Relaxed structures from a DFT study of these cases:
- a Ga dangling bond (backed by three N) with added SH near the interface of Al2O3 on Al0.25Ga0.75N(0001)
- a Ga dangling bond (backed by three N) near the interface of Al2O3 on Al0.25Ga0.75N(0001)

They can include metastable forms and reference structures, such as a clean host or a free molecule. Learned potentials proposed many of the starting structures, and made any amorphous part.

A periodic cell (Al71Ga56H4N75O79S), relaxed in r2SCAN:
286
Lattice="11.4785 0 0 -0.4415 11.47 0 -0.3357 -0.4538 23.5157" pbc="T T T"
N 3.498 0.889 0.022
N 5.578 3.179 0.042
N 8.722 2.398 0.142
N 2.529 4.003 0.123
N 10.946 4.796 0.119
N 7.842 5.497 0.067
N 0.8 10.09 0.062
N 0.356 1.684 0.193
N 4.71 6.291 0.207
N 6.92 8.594 0.183
N 6.535 0.164 0.315
N 1.732 7.08 0.276
N 10.038 7.844 0.323
N 3.947 9.325 0.261
N 9.114 10.922 0.324
Al 5.177 1.461 0.729
Ga 2.181 2.181 0.717
Ga 10.471 3.006 0.744
Ga 7.349 3.72 0.679
Ga 4.321 4.464 0.765
Ga 1.217 5.254 0.804
Ga 9.566 6.001 0.808
Ga 6.537 6.763 0.777
Al 3.482 7.571 0.845
Ga 0.351 8.351 0.847
Ga 2.564 10.624 0.754
Ga 10.955 11.34 0.801
Al 8.283 0.72 0.872
Ga 8.665 9.093 0.893
Al 5.664 9.836 0.858
N 5.164 1.393 2.673
N 2.144 2.17 2.694
N 10.506 2.969 2.7
N 7.391 3.726 2.684
N 4.305 4.491 2.725
N 6.513 6.797 2.733
N 3.387 7.557 2.732
N 5.652 9.892 2.745
N 2.542 10.668 2.716
N 10.941 11.372 2.746
N 8.232 0.683 2.754
N 1.23 5.303 2.757
N 9.603 6.014 2.762
N 0.385 8.305 2.789
N 8.717 9.091 2.812
Al 6.494 0.184 3.334
Al 3.432 0.932 3.326
Ga 0.357 1.699 3.345
Ga 8.726 2.475 3.346
Ga 5.63 3.196 3.311
Ga 2.538 3.975 3.338
Ga 4.742 6.283 3.348
Ga 3.857 9.363 3.337
Ga 10.94 4.746 3.374
Ga 7.823 5.502 3.352
Al 1.672 7.043 3.372
Ga 10.061 7.805 3.376
Ga 6.944 8.577 3.395
Ga 0.8 10.114 3.388
Ga 9.155 10.892 3.384
N 6.507 0.178 5.237
N 3.387 0.895 5.243
N 0.301 1.723 5.305
N 8.772 2.476 5.31
N 5.632 3.219 5.269
N 2.53 3.976 5.294
N 10.915 4.705 5.336
N 7.8 5.545 5.307
N 4.783 6.314 5.307
N 1.651 7.033 5.271
N 10.025 7.835 5.328
N 6.978 8.558 5.346
N 3.822 9.384 5.289
N 0.814 10.124 5.335
N 9.161 10.837 5.342
Ga 11.383 -0.081 5.946
Ga 8.273 0.68 5.913
Ga 5.155 1.436 5.878
Ga 2.084 2.192 5.939
Al 10.495 2.958 5.938
Ga 7.401 3.736 5.905
Ga 4.306 4.507 5.885
Ga 1.209 5.253 5.947
Ga 9.595 6.023 5.916
Al 6.518 6.804 5.902
Ga 3.414 7.578 5.909
Ga 0.335 8.325 5.932
Al 8.722 9.08 5.915
Ga 5.616 9.859 5.891
Al 2.538 10.631 5.915
N 5.129 1.458 7.825
N 4.254 4.497 7.828
N 6.519 6.808 7.792
N 8.739 9.087 7.812
N 5.561 9.859 7.836
N 2.552 10.607 7.817
N -0.062 -0.049 7.906
N 8.269 0.704 7.885
N 2.04 2.229 7.92
N 10.487 2.905 7.85
N 7.422 3.705 7.859
N 1.234 5.223 7.926
N 9.605 6.008 7.861
N 3.414 7.618 7.862
N 0.335 8.316 7.883
Ga 6.45 0.183 8.431
Al 8.737 2.465 8.435
Ga 5.614 3.239 8.431
Ga 4.743 6.3 8.409
Ga 6.945 8.618 8.43
Ga 3.374 0.922 8.503
Al 0.315 1.691 8.541
Al 2.557 3.969 8.477
Ga 10.893 4.716 8.51
Ga 7.825 5.526 8.464
Ga 1.662 7.049 8.505
Ga 10.046 7.789 8.501
Al 3.834 9.372 8.461
Ga 0.798 10.094 8.535
Ga 9.199 10.867 8.454
N 8.76 2.474 10.329
N 4.752 6.281 10.33
N 6.397 0.197 10.378
N 5.591 3.274 10.37
N 2.637 3.978 10.389
N 7.797 5.542 10.413
N 10.048 7.762 10.45
N 6.92 8.708 10.367
N 3.827 9.409 10.357
N 9.218 10.871 10.41
N 3.345 0.889 10.476
N 0.283 1.683 10.496
N 10.853 4.688 10.487
N 1.671 7.024 10.48
N 0.834 10.046 10.504
Ga 8.242 0.663 10.789
Ga 7.389 3.726 10.937
Ga 1.216 5.194 10.897
Ga 5.096 1.52 11.011
Al 4.367 4.564 10.983
Ga 6.486 6.87 10.956
Ga 3.473 7.594 10.973
Ga 8.733 9.101 10.989
Al 5.562 9.908 10.981
Ga 2.067 2.229 11.072
Al 10.438 2.924 11.079
Ga 0.325 8.257 11.149
Al 2.537 10.599 11.121
Ga -0.064 -0.177 11.19
Ga 9.524 6.013 11.173
O 4.721 4.76 12.742
O 1.156 4.98 12.727
O 6.578 7.369 12.717
O 5.264 9.901 12.717
O 4.743 2.011 12.847
O 7.34 3.424 12.764
O 3.844 7.468 12.777
O 9.06 8.994 12.825
O 10.404 2.953 12.9
O 2.567 10.799 12.916
S 8.002 0.499 12.978
O 1.87 2.413 12.997
O 9.003 6.162 12.997
O 0.231 7.882 13.05
O -0.263 10.744 13.003
H 8.58 11.142 13.268
Al 5.698 3.393 13.619
Al 8.134 7.677 13.553
Al 0.507 3.548 13.687
Al 5.284 8.297 13.695
Al 8.74 2.771 13.832
Al 3.974 6.024 13.803
Al 0.839 6.375 13.781
Al 4.143 10.755 13.86
Al 3.327 2.162 13.991
Al 10.575 9.19 13.979
Al 1.12 11.18 14.201
O -0.361 5.375 14.609
O 2.397 6.17 14.665
O 4.154 3.54 14.84
Al 9.334 5.737 14.773
O 6.953 8.573 14.755
O 5.519 0.406 14.88
O 5.091 6.777 14.908
O 4.221 9.309 14.876
O 3.08 0.691 15.004
O 9.022 4.012 15.017
O 9.609 7.636 14.992
O 0.443 0.816 15.132
O 6.705 2.901 15.065
O 0.724 9.662 15.133
O 9.446 10.219 15.144
O 8.834 1.49 15.182
O 0.868 3.358 15.422
Al 10.221 0.427 15.52
Al 7.048 1.094 15.501
O 7.518 5.869 15.513
Al 7.975 9.54 15.873
Al 6.496 7.233 16.006
Al 7.526 4.143 16.16
Al -0.128 4.744 16.334
Al 4.508 0.76 16.391
Al 2.345 6.354 16.435
O 7.212 10.974 16.463
Al 0.625 1.932 16.629
Al 4.354 3.87 16.584
Al 4.021 9.038 16.57
O 2.501 8.108 16.741
O 9.741 5.708 16.825
Al 0.985 9.13 16.789
O 0.736 6.13 16.911
Al 9.644 7.487 16.927
O 7.974 8.157 16.989
O 10.516 1.086 17.094
O 6.137 1.359 17.086
O 3.799 2.282 17.133
O 5.943 4.42 17.212
O 5.3 7.946 17.22
O 3.278 5.125 17.289
O 10.802 8.803 17.315
O 3.947 10.663 17.323
O -0.215 3.394 17.549
O 8.514 3.693 17.648
Al 7.147 0.303 17.975
Al 9.627 2.366 17.962
O 1.575 1.353 18.086
O 1.572 9.819 18.378
Al 9.082 5.24 18.55
O 8.475 1.127 18.673
Al 3.252 2.232 18.823
O 9.729 7.136 18.876
Al 5.073 7.581 18.943
Al 5.895 4.541 19.033
Al 10.282 9.208 19.006
O 5.904 10.705 19.122
Al 1.539 -0.088 19.157
O 2.101 3.613 19.217
Al 2.934 5.227 19.246
O 8.686 10.032 19.182
Al 4.097 10.567 19.241
O 4.659 5.917 19.301
O 3.749 8.729 19.272
O -0.609 10.909 19.278
Al 0.274 3.375 19.353
O 1.7 6.566 19.363
O 3.436 0.526 19.51
O 10.539 2.098 19.538
O 4.785 3.198 19.525
O 10.649 4.854 19.483
Al 1.955 8.365 19.533
Al 9.864 0.405 19.551
O 7.53 5.115 19.564
Al -0.173 6.575 19.69
Al 7.123 9.596 19.715
O 6.504 8.005 19.8
O 0.134 8.422 19.962
O 1.614 -0.346 21.053
O 6.709 1.995 21.216
O 0.548 3.544 21.23
O 3.046 5.046 21.179
O 4.004 10.52 21.217
O 9.287 0.521 21.284
O 3.405 2.214 21.435
Al 5.223 2.858 21.407
O 5.793 4.677 21.427
O 2.055 8.583 21.355
O 8.93 3.771 21.473
Al 7.587 5.043 21.506
O 10.818 6.284 21.458
O 7.245 9.665 21.488
Al 3.209 0.38 21.56
O 8.017 6.835 21.601
O 4.827 7.554 21.598
O 10.019 9.189 21.611
Al 0.478 9.515 21.629
Al 10.587 4.466 21.722
Al 6.626 7.988 21.75
Al 8.334 2.034 21.753
Al 2.239 3.565 21.757
Al 4.47 5.811 21.855
Al 3.675 8.914 21.913
Al 9.626 7.454 22.009
Al 8.75 10.394 22.02
H 0.013 1.207 22.686
H 6.222 -0.308 22.804
H 1.362 6.646 22.77

A periodic cell (Al71Ga56H4N75O79S), relaxed in r2SCAN:
286
Lattice="11.4785 0 0 -0.4415 11.47 0 -0.3357 -0.4538 23.5157" pbc="T T T"
N 3.491 0.887 0.019
N 5.576 3.178 0.039
N 8.719 2.399 0.146
N 2.526 4.001 0.124
N 10.944 4.796 0.115
N 7.84 5.495 0.065
N 0.799 10.09 0.06
N 0.353 1.683 0.193
N 4.709 6.29 0.2
N 6.918 8.593 0.185
N 6.533 0.164 0.314
N 1.732 7.079 0.274
N 10.037 7.844 0.323
N 3.946 9.327 0.257
N 9.112 10.921 0.327
Al 5.173 1.459 0.726
Ga 2.178 2.179 0.719
Ga 10.47 3.006 0.744
Ga 7.346 3.719 0.683
Ga 4.319 4.464 0.764
Ga 1.215 5.253 0.804
Ga 9.565 6 0.807
Ga 6.536 6.762 0.777
Al 3.482 7.571 0.841
Ga 0.351 8.35 0.846
Ga 2.563 10.623 0.754
Ga 10.954 11.339 0.802
Al 8.28 0.72 0.875
Ga 8.664 9.092 0.896
Al 5.663 9.836 0.858
N 5.164 1.391 2.67
N 2.145 2.167 2.695
N 10.507 2.967 2.7
N 7.391 3.724 2.684
N 4.307 4.488 2.724
N 6.515 6.793 2.732
N 3.389 7.554 2.728
N 5.654 9.89 2.744
N 2.545 10.666 2.714
N 10.942 11.369 2.745
N 8.233 0.681 2.755
N 1.231 5.3 2.756
N 9.604 6.009 2.761
N 0.388 8.301 2.787
N 8.719 9.087 2.812
Al 6.495 0.181 3.334
Al 3.433 0.929 3.327
Ga 0.358 1.697 3.346
Ga 8.727 2.473 3.348
Ga 5.631 3.193 3.313
Ga 2.54 3.973 3.339
Ga 4.745 6.28 3.348
Ga 3.86 9.359 3.337
Ga 10.942 4.743 3.376
Ga 7.824 5.498 3.354
Al 1.675 7.04 3.371
Ga 10.063 7.801 3.374
Ga 6.944 8.573 3.395
Ga 0.802 10.11 3.386
Ga 9.156 10.888 3.384
N 6.511 0.174 5.235
N 3.392 0.891 5.243
N 0.305 1.72 5.304
N 8.776 2.472 5.311
N 5.638 3.214 5.272
N 2.536 3.972 5.294
N 10.92 4.699 5.338
N 7.803 5.538 5.31
N 4.788 6.309 5.307
N 1.657 7.027 5.269
N 10.029 7.828 5.325
N 6.981 8.551 5.345
N 3.828 9.379 5.287
N 0.82 10.118 5.331
N 9.166 10.832 5.339
Ga 11.39 -0.086 5.94
Ga 8.278 0.675 5.913
Ga 5.161 1.43 5.881
Ga 2.09 2.187 5.939
Al 10.498 2.952 5.943
Ga 7.407 3.728 5.913
Ga 4.311 4.503 5.887
Ga 1.214 5.248 5.947
Ga 9.598 6.017 5.917
Al 6.522 6.798 5.906
Ga 3.42 7.574 5.909
Ga 0.34 8.319 5.928
Al 8.726 9.072 5.912
Ga 5.622 9.855 5.893
Al 2.544 10.625 5.914
N 5.138 1.452 7.827
N 4.263 4.491 7.83
N 6.527 6.798 7.796
N 8.744 9.076 7.805
N 5.572 9.857 7.836
N 2.562 10.6 7.814
N -0.049 -0.055 7.895
N 8.278 0.694 7.879
N 2.049 2.224 7.92
N 10.49 2.896 7.859
N 7.434 3.692 7.872
N 1.242 5.216 7.926
N 9.609 5.998 7.862
N 3.422 7.613 7.861
N 0.34 8.307 7.877
Ga 6.465 0.179 8.443
Ga 5.62 3.232 8.434
Ga 4.749 6.295 8.412
Ga 6.952 8.614 8.434
Ga 9.21 10.857 8.442
Ga 3.384 0.914 8.5
Al 0.325 1.68 8.537
Al 8.744 2.442 8.45
Al 2.566 3.964 8.479
Ga 10.899 4.712 8.51
Ga 7.831 5.517 8.473
Ga 1.67 7.045 8.503
Ga 10.052 7.78 8.498
Al 3.847 9.367 8.463
Ga 0.806 10.085 8.527
N 4.757 6.276 10.333
N 6.409 0.206 10.384
N 8.771 2.442 10.358
N 5.6 3.269 10.376
N 2.648 3.972 10.393
N 7.8 5.524 10.429
N 10.055 7.745 10.443
N 6.927 8.7 10.368
N 3.845 9.403 10.353
N 9.25 10.851 10.375
N 3.354 0.881 10.475
N 0.296 1.674 10.494
N 10.862 4.683 10.487
N 1.681 7.018 10.475
N 0.847 10.032 10.493
Ga 8.269 0.627 10.86
Ga 7.399 3.702 10.934
Ga 1.226 5.192 10.894
Ga 5.104 1.513 11.003
Al 4.38 4.562 10.988
Ga 6.488 6.868 10.959
Ga 3.48 7.595 10.974
Ga 8.741 9.098 10.987
Al 5.585 9.917 11.012
Ga 2.078 2.22 11.064
Al 10.457 2.917 11.061
Ga 0.33 8.247 11.144
Al 2.547 10.585 11.113
Ga -0.057 -0.198 11.175
Ga 9.528 6.01 11.183
O 4.762 4.756 12.749
O 1.171 4.982 12.728
O 6.555 7.382 12.72
O 5.145 9.894 12.723
O 7.361 3.314 12.767
O 3.824 7.446 12.783
O 9.113 8.902 12.803
S 8.09 -0.175 12.903
O 4.751 2.002 12.852
O 10.416 2.976 12.889
O 2.521 10.794 12.904
O 1.88 2.413 12.994
O 8.972 6.119 13.014
O 0.249 7.87 13.045
O -0.276 10.72 12.986
H 6.968 0.539 13.08
Al 5.698 3.381 13.632
Al 8.116 7.661 13.55
Al 0.534 3.551 13.675
Al 5.247 8.311 13.701
Al 8.798 2.89 13.805
Al 3.985 6.011 13.813
Al 0.855 6.375 13.785
Al 4.074 10.777 13.896
Al 3.33 2.154 13.987
Al 10.566 9.173 13.964
Al 1.105 11.146 14.168
O -0.359 5.389 14.613
O 2.405 6.153 14.677
O 4.13 3.544 14.836
Al 9.342 5.761 14.8
O 6.945 8.588 14.753
O 5.567 0.409 14.866
O 8.763 1.463 14.885
O 5.085 6.79 14.919
O 4.195 9.321 14.901
O 3.143 0.645 14.973
O 9.603 7.63 14.999
O 0.455 0.813 15.078
O 6.665 2.952 15.112
O 9.028 4.032 15.065
O 0.737 9.646 15.124
O 9.485 10.204 15.145
Al 10.187 0.452 15.348
O 0.854 3.359 15.411
Al 7.06 1.136 15.508
O 7.515 5.893 15.533
Al 7.988 9.573 15.843
Al 6.493 7.264 16.011
Al 7.505 4.179 16.19
Al -0.129 4.753 16.337
Al 4.537 0.76 16.39
Al 2.349 6.348 16.443
O 7.275 11.037 16.446
Al 0.581 1.934 16.587
Al 4.36 3.872 16.583
Al 4.011 9.039 16.592
O 9.741 5.726 16.838
O 2.499 8.1 16.757
Al 0.983 9.126 16.782
O 10.401 1.201 16.909
O 0.742 6.127 16.921
Al 9.63 7.505 16.927
O 7.972 8.202 16.986
O 6.155 1.366 17.094
O 3.812 2.275 17.121
O 5.934 4.442 17.237
O 5.3 7.955 17.232
O 3.279 5.118 17.299
O 10.806 8.794 17.317
O 3.96 10.673 17.328
O -0.211 3.413 17.553
O 8.503 3.709 17.663
Al 7.172 0.307 17.975
O 1.549 1.34 18.024
Al 9.626 2.389 17.964
O 1.573 9.821 18.367
Al 9.078 5.259 18.562
O 8.489 1.138 18.684
Al 3.251 2.236 18.805
O 9.718 7.147 18.887
Al 5.069 7.586 18.954
Al 10.278 9.216 18.997
Al 1.531 -0.08 19.124
Al 5.886 4.551 19.057
O 5.909 10.711 19.115
O 2.1 3.604 19.211
Al 2.927 5.226 19.249
O 8.684 10.04 19.206
Al 4.096 10.58 19.241
O -0.62 10.927 19.219
Al 0.277 3.383 19.346
O 4.648 5.925 19.317
O 3.748 8.741 19.27
O 1.695 6.57 19.37
O 3.413 0.535 19.492
O 10.566 2.081 19.508
O 4.778 3.196 19.525
O 10.642 4.859 19.494
Al 1.952 8.373 19.527
Al 9.86 0.406 19.569
O 7.527 5.127 19.574
Al -0.177 6.585 19.693
Al 7.118 9.598 19.722
O 6.504 8.007 19.805
O 0.13 8.436 19.959
O 1.594 -0.341 21.034
O 6.705 1.993 21.215
O 0.545 3.544 21.225
O 3.039 5.042 21.179
O 3.993 10.533 21.207
O 9.293 0.529 21.296
O 3.4 2.211 21.438
Al 5.217 2.852 21.411
O 5.789 4.675 21.418
O 2.053 8.591 21.35
O 8.929 3.768 21.471
Al 7.585 5.045 21.511
O 10.82 6.292 21.461
O 7.236 9.671 21.495
Al 3.189 0.383 21.556
O 8.015 6.839 21.606
O 4.823 7.559 21.596
O 10.016 9.196 21.613
Al 0.476 9.518 21.627
Al 10.586 4.471 21.717
Al 8.327 2.037 21.762
Al 2.235 3.561 21.759
Al 4.465 5.813 21.847
Al 6.623 7.99 21.755
Al 3.672 8.922 21.909
Al 9.625 7.459 22.011
Al 8.745 10.396 22.024
H 0.011 1.206 22.687
H 6.223 -0.308 22.804
H 1.36 6.644 22.768

A periodic cell (Al71Ga56H4N75O79S, charge +2), relaxed in r2SCAN:
286
Lattice="11.4785 0 0 -0.4415 11.47 0 -0.3357 -0.4538 23.5157" pbc="T T T"
N 3.488 0.893 0.01
N 5.578 3.178 0.038
N 2.533 3.992 0.111
N 10.953 4.789 0.137
N 7.852 5.492 0.083
N 0.792 10.094 0.065
N 0.351 1.681 0.207
N 8.726 2.397 0.173
N 4.709 6.289 0.218
N 6.916 8.589 0.196
N 6.534 0.163 0.323
N 1.734 7.079 0.281
N 10.041 7.842 0.336
N 3.943 9.331 0.258
N 9.107 10.919 0.338
Al 5.173 1.454 0.731
Ga 2.174 2.178 0.728
Ga 7.356 3.721 0.705
Ga 10.476 3.002 0.771
Ga 4.318 4.464 0.773
Ga 1.227 5.252 0.81
Ga 9.575 6 0.827
Ga 6.541 6.76 0.792
Ga 2.558 10.625 0.759
Ga 10.949 11.338 0.814
Al 8.28 0.717 0.895
Al 3.483 7.574 0.852
Ga 0.355 8.353 0.856
Ga 8.664 9.089 0.908
Al 5.661 9.836 0.866
N 5.169 1.394 2.677
N 2.149 2.168 2.703
N 10.512 2.968 2.723
N 7.395 3.724 2.701
N 4.314 4.487 2.731
N 6.521 6.796 2.747
N 3.396 7.559 2.739
N 2.548 10.67 2.721
N 8.237 0.683 2.775
N 1.241 5.302 2.763
N 9.611 6.012 2.779
N 0.393 8.306 2.798
N 8.721 9.09 2.827
N 5.657 9.893 2.756
N 10.943 11.371 2.76
Al 6.499 0.183 3.346
Al 3.439 0.932 3.334
Ga 5.636 3.192 3.324
Ga 2.547 3.974 3.344
Ga 3.864 9.364 3.345
Ga 0.364 1.697 3.357
Ga 8.732 2.474 3.364
Ga 10.952 4.746 3.384
Ga 7.83 5.501 3.364
Ga 4.749 6.283 3.352
Al 1.682 7.045 3.375
Ga 10.069 7.807 3.383
Ga 6.948 8.578 3.407
Ga 0.806 10.114 3.394
Ga 9.16 10.89 3.398
N 6.521 0.179 5.257
N 3.405 0.896 5.257
N 0.314 1.722 5.322
N 8.783 2.475 5.334
N 5.647 3.215 5.289
N 2.546 3.976 5.301
N 10.93 4.704 5.35
N 7.811 5.542 5.324
N 4.795 6.314 5.315
N 1.667 7.036 5.277
N 10.036 7.839 5.338
N 3.838 9.386 5.303
N 0.827 10.126 5.345
N 6.989 8.56 5.364
N 9.171 10.839 5.362
Ga -0.083 -0.083 5.95
Ga 8.286 0.681 5.926
Ga 5.17 1.433 5.894
Ga 2.1 2.192 5.937
Al 10.508 2.959 5.948
Ga 7.415 3.734 5.919
Ga 4.32 4.509 5.885
Ga 1.227 5.256 5.941
Ga 9.608 6.026 5.911
Al 6.529 6.804 5.908
Ga 3.431 7.58 5.911
Ga 0.349 8.327 5.929
Al 8.735 9.081 5.924
Ga 5.63 9.861 5.903
Al 2.552 10.631 5.92
N 4.276 4.498 7.834
N 6.536 6.807 7.805
N 8.757 9.091 7.831
N 2.571 10.607 7.829
N -0.048 -0.052 7.921
N 8.29 0.706 7.923
N 5.156 1.452 7.857
N 2.063 2.23 7.925
N 10.502 2.906 7.875
N 7.443 3.701 7.893
N 1.261 5.23 7.924
N 9.621 6.014 7.86
N 3.44 7.623 7.874
N 0.352 8.318 7.886
N 5.583 9.869 7.864
Ga 5.625 3.242 8.432
Ga 4.761 6.297 8.414
Ga 6.963 8.615 8.43
Ga 6.48 0.184 8.454
Ga 3.391 0.922 8.499
Al 0.343 1.688 8.531
Al 8.758 2.463 8.45
Al 2.579 3.973 8.468
Ga 10.921 4.735 8.483
Ga 7.848 5.532 8.46
Ga 1.685 7.056 8.493
Ga 10.068 7.787 8.495
Al 3.854 9.375 8.465
Ga 0.815 10.092 8.528
Ga 9.219 10.865 8.462
N 4.775 6.276 10.345
N 8.784 2.463 10.399
N 5.601 3.274 10.386
N 2.661 3.985 10.383
N 7.824 5.541 10.422
N 6.94 8.704 10.376
N 3.855 9.419 10.377
N 6.451 0.203 10.455
N 3.369 0.888 10.485
N 0.316 1.68 10.492
N 10.89 4.716 10.457
N 1.701 7.042 10.473
N 10.071 7.756 10.452
N 0.853 10.049 10.506
N 9.231 10.871 10.451
Ga 8.282 0.654 10.796
Ga 7.386 3.74 10.906
Ga 1.249 5.217 10.871
Ga 5.107 1.524 11.008
Al 10.51 2.959 11.011
Al 4.377 4.566 10.997
Ga 6.508 6.868 10.956
Ga 3.497 7.596 10.965
Ga 8.756 9.078 10.988
Al 5.583 9.894 10.971
Ga 2.097 2.242 11.054
Ga 0.348 8.258 11.138
Al 2.55 10.601 11.112
Ga -0.037 -0.178 11.183
Ga 9.556 6.01 11.176
O 1.219 5.038 12.707
O 6.615 7.354 12.723
O 5.376 9.981 12.744
O 10.483 3.098 12.821
O 7.342 3.377 12.761
O 4.722 4.733 12.782
O 3.899 7.505 12.772
O 9.067 8.953 12.818
O 4.8 1.964 12.876
O 2.575 10.785 12.925
O 1.929 2.457 12.976
O 9.006 6.079 13.023
O 0.24 7.887 13.046
O -0.283 10.729 12.999
S 7.949 0.109 13.217
H 6.873 0.93 13.178
Al 8.865 3.039 13.633
Al 8.169 7.635 13.566
Al 5.696 3.367 13.657
Al 0.594 3.615 13.65
Al 5.349 8.282 13.708
Al 3.994 6.056 13.794
Al 0.859 6.396 13.785
Al 4.12 10.694 13.859
O 8.968 1.201 14.008
Al 3.341 2.125 14.002
Al 10.574 9.156 13.958
Al 1.123 11.145 14.189
O -0.342 5.367 14.589
O 2.425 6.172 14.661
Al 9.363 5.722 14.832
O 6.958 8.582 14.757
O 5.337 0.393 14.936
O 4.236 3.435 14.897
O 5.125 6.768 14.905
O 4.251 9.271 14.866
O 2.974 0.707 15.046
O 0.45 0.841 14.988
O 9.599 7.616 14.979
Al 10.259 0.423 15.15
O 6.807 2.766 15.105
O 9.049 3.942 15.062
O 0.701 9.652 15.132
O 9.425 10.211 15.1
O 0.904 3.383 15.379
O 7.519 5.833 15.532
Al 6.72 1.082 15.664
Al 7.951 9.603 15.86
Al 6.509 7.233 16.019
Al 7.52 4.124 16.204
Al -0.091 4.747 16.328
O 7.673 -0.317 16.366
Al 2.347 6.357 16.432
Al 4.239 0.73 16.483
O 10.145 1.442 16.528
Al 0.534 1.945 16.487
Al 4.303 3.841 16.64
Al 4.007 8.996 16.562
O 2.487 8.104 16.712
O 9.745 5.707 16.79
Al 0.964 9.118 16.796
O 0.73 6.16 16.881
Al 9.629 7.494 16.923
O 7.965 8.208 16.968
O 5.948 1.288 17.227
O 3.692 2.296 17.246
O 5.927 4.362 17.216
O 5.298 7.928 17.225
O 3.253 5.123 17.299
O 10.771 8.805 17.306
O 3.861 10.603 17.318
O -0.187 3.395 17.523
O 8.495 3.714 17.672
O 1.351 1.134 17.819
Al 9.618 2.388 17.911
Al 7.118 0.305 18.026
O 1.541 9.77 18.392
O 8.496 1.111 18.622
Al 9.085 5.257 18.563
O 9.699 7.113 18.85
Al 3.433 2.285 19.023
Al 5.054 7.561 18.958
Al 10.242 9.193 19.004
Al 1.477 -0.095 19.064
Al 5.926 4.557 19.053
O 5.863 10.655 19.093
O 2.127 3.55 19.232
O 8.633 10.021 19.167
Al 4.032 10.531 19.232
O -0.669 10.89 19.238
Al 0.28 3.359 19.326
Al 2.909 5.223 19.256
O 4.652 5.888 19.291
O 3.718 8.692 19.272
O 3.36 0.52 19.43
O 10.57 2.04 19.428
O 10.655 4.841 19.447
O 1.67 6.544 19.366
Al 1.918 8.345 19.548
Al 9.832 0.391 19.579
O 4.899 3.185 19.579
O 7.543 5.13 19.578
Al -0.197 6.56 19.697
Al 7.088 9.57 19.732
O 6.49 7.976 19.809
O 0.091 8.397 19.961
O 1.565 -0.342 21.017
O 6.725 1.958 21.241
O 0.53 3.521 21.209
O 3.048 5.03 21.172
O 3.948 10.521 21.176
O 9.283 0.523 21.295
O 3.404 2.199 21.352
O 2.023 8.581 21.359
Al 5.273 2.857 21.488
O 8.935 3.757 21.477
O 5.806 4.686 21.453
Al 7.598 5.05 21.536
O 10.788 6.26 21.454
O 7.218 9.666 21.497
Al 3.153 0.364 21.56
O 8.011 6.841 21.616
O 4.807 7.55 21.599
O 9.996 9.191 21.612
Al 0.453 9.525 21.633
Al 2.226 3.551 21.746
Al 8.338 2.031 21.798
Al 10.587 4.449 21.752
Al 6.612 7.98 21.772
Al 4.465 5.805 21.871
Al 3.65 8.911 21.91
Al 9.621 7.451 22.026
Al 8.727 10.389 22.038
H 0.007 1.204 22.701
H 6.235 -0.305 22.813
H 1.366 6.651 22.776
